DFT results

PtIr2 (P-3m1) by DFT (LDA) -> volume per atom 14.1 Å³ per atom
CdHgSeTe (R3m) by DFT (LDA) -> volume per atom 30.8 Å³ per atom